Calculated properties

With PBEsol ΔSCF on HSE06 geometries, we obtain for a Si atom (bonded to 2 O at 1.63 to 1.65 Å and 2 Si at 2.36 to 2.38 Å; bonded to the added O; 0.4 Å into the Si from the Si/SiO2 interface at the channel's lower face) at a Si dangling bond (backed by two Si and one O) with added OH (charge 0; 0.7 Å into the amorphous SiO2 from the Si/SiO2 interface at the channel's lower face) in a stack of La-doped HfO2/SiO2 bilayer on the Si(001) substrate (remark: atoms' shifts narrowly missed their lab check; one small model of the interface; the frozen core made Si's shifts 12% too large in test molecules) a ΔBE(Si 2p) vs. the interior mean of defect-free Si of 1.44 eV, an initial-state term of the Si 2p XPS chemical shift, measured from the mean peak position within the Si layer of the defect-free model of 0.73 eV and a final-state contribution to the Si 2p core-level shift relative to the mean line inside defect-free Si of 0.71 eV.

With PBEsol ΔSCF on HSE06 geometries, we obtain for a Si atom (bonded to 2 O at 1.63 Å and 2 Si at 2.32 to 2.36 Å; bonded to the added O; 1.1 Å into the Si from the interface) at a regular Si-Si bond with added O (charge 0; 0.9 Å into the Si from the interface) in a stack of Si4O5N2 layer on the (001) surface of silicon (remark: atoms' shifts narrowly missed their lab check; one small model of the interface; the frozen core made Si's shifts 12% too large in test molecules) a ΔBE(Si 2p) vs. the interior mean of defect-free Si of 1.46 eV, an initial-state term of the Si 2p XPS chemical shift, measured from the mean peak position within the Si layer of the defect-free model of 0.77 eV and a final-state contribution to the Si 2p core-level shift relative to the mean line inside defect-free Si of 0.69 eV.

With PBEsol ΔSCF on HSE06 geometries, we obtain for a Si atom (bonded to 2 O at 1.65 to 1.74 Å, 1 Hf at 2.60 Å and 1 Zr at 2.76 Å; 1.0 Å from the defect's centre; 0.1 Å into the amorphous SiO2 from the interface) at an O vacancy (charge -2; 0.4 Å into the orthorhombic Hf0.5Zr0.5O2 from the interface) in a stack of orthorhombic Hf0.5Zr0.5O2(100) on amorphous SiO2 (remark: atoms' shifts narrowly missed their lab check; one small model of the interface; the alloy is an ordered stand-in; the frozen core made Si's shifts 12% too large in test molecules) a Si 2p binding energy shift relative to the average inside the defect-free amorphous SiO2 of -3.92 eV, an initial-state Si 2p CLS vs. the mean line of the defect-free a-SiO2 interior of -2.40 eV and a Si 2p binding energy shift arising from final-state effects, relative to the average line inside the amorphous SiO2 in the absence of the defect of -1.52 eV.

With r2SCAN ΔSCF on HSE06 geometries, we obtain for a Si atom (bonded to 3 O at 1.61 to 1.62 Å and 1 B at 2.09 Å; bonded to the added B; 0.3 Å into the Si from the interface) at a Si dangling bond (backed by three Si, a model of the Pb1 centre) with B in place of the Si (charge 0; 1.1 Å into the Si from the interface) in a stack of SiO2 layer on the (001) surface of silicon (remark: atoms' shifts narrowly missed their lab check; one small model of the interface; the frozen core made Si's shifts 12% too large in test molecules) a ΔBE (Si 2p, same atom, with defect minus without) of -0.12 eV.